| formula | system | theory | remark | zero-point correction to the solution energy at the most stable site (from He gas) [eV] | ZPE correction to E_D [eV] |
|---|---|---|---|---|---|
| additional He atom in a-WSi2 | average over simulation cells | DFT (r2SCAN) | not checked against measurements; a most stable site has a host atom moved to another place, and a lower one may have been missed; a learned potential made the glass | 0.08 | 0.00 |